K2HfH2F4 (Amm2) / SevenNet-l3i5 (machine-learned potential) / volume 14 Å³/atom